LAK ΔSCF on r2SCAN geometries predicts that an In atom (with a share of the trapped electrons; neighbours O at 2.11, 2.19, 2.24 and 2.30 Å; nearest metal Ga at 2.62 Å; 3.51 Å from the defect) at an O vacancy holding one H (charge -1; as H on metal; the missing O was bonded to 3 Ga; nearest metals Ga at 1.9 Å, Ga at 2.1 Å, Ga at 2.2 Å, Ga at 3.2 Å and Ga at 3.3 Å) in amorphous indium-gallium oxide (1:5 In:Ga) (remark: not checked against measurements; a learned potential made the glass; metals trap two of the electrons, and in HSE06 such forms are almost never as stable as charge +1; without the cell's charged background, about 0.2 eV higher per unit of positive charge) has an E$_B$(In 3d) − ⟨E$_B$(In 3d, defect-free film)⟩ of -0.82 eV.
LAK ΔSCF on r2SCAN geometries predicts that an In atom (neighbours O at 2.08, 2.15, 2.16, 2.22 and 2.44 Å; H at 1.82 Å; nearest metal Ga at 3.03 Å; 1.82 Å from the defect) at an O vacancy holding one H (charge -1; as H on metal; the missing O was bonded to 3 In and 1 Ga; nearest metals In at 1.6 Å, Ga at 1.7 Å, In at 2.4 Å, In at 2.4 Å and Ga at 3.6 Å) in amorphous indium-gallium oxide (1:1 In:Ga) (remark: not checked against measurements; a learned potential made the glass; metals trap two of the electrons, and in HSE06 such forms are almost never as stable as charge +1; without the cell's charged background, about 0.2 eV higher per unit of positive charge) has an E$_B$(In 3d) − ⟨E$_B$(In 3d, defect-free film)⟩ of 0.00 eV.
HSE06 ΔSCF predicts that an In atom (bonded to 5 O at 2.01 to 2.15 Å; 3.8 Å from the defect's centre; 4.8 Å into the amorphous InGaZnO4 from the interface) at interstitial O (charge 0; 3.2 Å into the amorphous InGaZnO4 from the interface) in a stack of amorphous SiO$_2$ on an amorphous InGaZnO$_4$ substrate (remark: atoms' shifts narrowly missed their lab check; one small model of the interface; includes a wider rearrangement of the stack) has an indium 3d binding energy minus its average over the interior of the amorphous InGaZnO$_4$ lacking the defect of -0.13 eV.
HSE06 ΔSCF on r2SCAN geometries gives a V$_{In}$-Ga$_{In}$ pair in cubic In$_2$O$_3$ (charge -1, on the In site with 6 O at 2.13 to 2.23 Å, atom: In with 5 O at 2.05 to 2.22 Å, 3.4 Å from the defect) (remark: such values missed their lab check, which had only other elements) a ΔE$_B$(In 3d) relative to the same site in the perfect lattice of -0.19 eV and an In 3d core-level shift with respect to the site-averaged pristine bulk value of -0.17 eV.
r2SCAN ΔSCF gives an In atom (with a share of the trapped electrons; neighbours O at 2.21, 2.25, 2.26 and 2.28 Å; nearest metal In at 2.83 Å; 1.59 Å from the defect) at an O vacancy with one H 3.5 Å away (charge -1; as H on metal; the missing O was bonded to 3 In and 1 Ga; the metals nearest to the vacant site are In at 1.6 Å, In at 1.8 Å, In at 2.2 Å, Zn at 3.5 Å and Ga at 3.6 Å) in amorphous InGaZnO4 (remark: not checked against measurements; a learned potential made the glass; metals trap two of the electrons, and in HSE06 such forms are almost never as stable as charge +1; without the cell's charged background, about 0.2 eV higher per unit of positive charge) an E$_B$(In 3d) − ⟨E$_B$(In 3d, defect-free film)⟩ of -0.11 eV.
LAK ΔSCF on r2SCAN geometries predicts that an In atom (with a share of the trapped electrons; neighbours O at 2.12, 2.15, 2.18 and 2.29 Å; nearest metal Ga at 2.66 Å; 1.68 Å from the defect) at an O vacancy with one H 3.4 Å away (charge -1; as H on metal; the missing O was bonded to 3 In and 1 Zn; the metals nearest to the vacant site are Ga at 1.6 Å, In at 1.7 Å, In at 2.4 Å, Zn at 3.0 Å and In at 3.6 Å) in a-In–Ga–Zn–O with cation ratio In:Ga:Zn = 2:1:1 (remark: not checked against measurements; a learned potential made the glass; metals trap two of the electrons, and in HSE06 such forms are almost never as stable as charge +1; without the cell's charged background, about 0.2 eV higher per unit of positive charge) has an E$_B$(In 3d) − ⟨E$_B$(In 3d, defect-free film)⟩ of -0.51 eV.
LAK ΔSCF on r2SCAN geometries gives an In atom (with a share of the trapped electrons; neighbours O at 2.19, 2.32, 2.33 and 2.62 Å; nearest metal In at 2.94 Å; 1.34 Å from the defect) at an O vacancy (charge 0; the missing O was bonded to 2 In and 1 Ga; nearest metals In at 1.3 Å, In at 1.9 Å, Ga at 2.6 Å, Zn at 3.1 Å and In at 3.9 Å) in amorphous In-Ga-Zn oxide (In:Ga:Zn = 4:1:1) (remark: not checked against measurements; a learned potential made the glass) an E$_B$(In 3d) − ⟨E$_B$(In 3d, defect-free film)⟩ of 0.10 eV.
HSE06 ΔSCF on r2SCAN geometries gives an In atom (with a share of the trapped electrons; neighbours O at 2.18, 2.25, 2.25, 2.37 and 2.42 Å; nearest metal Ga at 2.65 Å; 5.7 Å from the defect) at interstitial H (charge -1; as a hydroxyl; nearest metals Ga at 2.3 Å, Ga at 2.4 Å, In at 2.7 Å, In at 2.8 Å and In at 3.0 Å) in a-In–Ga–Zn–O with cation ratio In:Ga:Zn = 2:3:1 (remark: not checked against measurements; a learned potential made the glass; metals trap two of the electrons, and in HSE06 such forms are almost never as stable as charge +1; includes a lasting rearrangement of the glass; without the cell's charged background, about 0.2 eV higher per unit of positive charge) an E$_B$(In 3d) − ⟨E$_B$(In 3d, defect-free film)⟩ of -0.07 eV.
HSE06 ΔSCF on r2SCAN geometries predicts that an In atom (with a share of the trapped electrons; neighbours O at 2.13, 2.13 and 2.18 Å; nearest metal Ga at 2.65 Å; 3.42 Å from the defect) at interstitial H (charge -1; as a hydroxyl; nearest metals Zn at 2.5 Å, Zn at 2.7 Å, Zn at 2.8 Å, Zn at 2.8 Å and Ga at 3.0 Å) in a-In–Ga–Zn–O with cation ratio In:Ga:Zn = 1:1:4 (remark: not checked against measurements; a learned potential made the glass; metals trap two of the electrons, and in HSE06 such forms are almost never as stable as charge +1; without the cell's charged background, about 0.2 eV higher per unit of positive charge) has an E$_B$(In 3d) − ⟨E$_B$(In 3d, defect-free film)⟩ of 0.13 eV.
HSE06 ΔSCF on r2SCAN geometries gives an In atom (neighbours O at 2.10, 2.16, 2.16, 2.21, 2.22 and 2.35 Å; nearest metal In at 2.95 Å; 2.31 Å from the defect) at an O vacancy (charge +2; the missing O was bonded to 4 In; nearest metals In at 2.3 Å, In at 2.7 Å, In at 2.7 Å, In at 2.9 Å and In at 3.5 Å) in amorphous indium-zinc oxide (5:1 In:Zn) (remark: not checked against measurements; a learned potential made the glass; includes a lasting rearrangement of the glass; without the cell's charged background, about 0.2 eV higher per unit of positive charge) an E$_B$(In 3d) − ⟨E$_B$(In 3d, defect-free film)⟩ of 0.05 eV.
LAK ΔSCF on r2SCAN geometries gives an In atom (neighbours O at 2.10, 2.19, 2.21 and 2.28 Å; H at 1.81 Å; nearest metal In at 3.02 Å; 1.81 Å from the defect) at an O vacancy holding two H (charge 0; as two H on metals; the missing O was bonded to 4 In; nearest metals In at 2.1 Å, In at 2.3 Å, In at 2.4 Å, In at 2.8 Å and Zn at 3.7 Å) in amorphous indium-zinc oxide (2:1 In:Zn) (remark: not checked against measurements; a learned potential made the glass) an E$_B$(In 3d) − ⟨E$_B$(In 3d, defect-free film)⟩ of 0.25 eV.
r2SCAN ΔSCF on HSE06 geometries predicts that an In atom (bonded to 6 O at 2.11 to 2.32 Å; 4.3 Å from the defect's centre; 2.1 Å into the amorphous In2O3 from the interface) at an In vacancy with added 3 H (charge +6; 3.0 Å into the amorphous In2O3 from the interface) in a stack of amorphous HfO$_2$ on an amorphous In$_2$O$_3$ substrate (remark: atoms' shifts narrowly missed their lab check; one small model of the interface; includes a wider rearrangement of the stack; an unsure alignment) has an In 3d chemical shift relative to the same atom in the absence of the defect of 1.04 eV.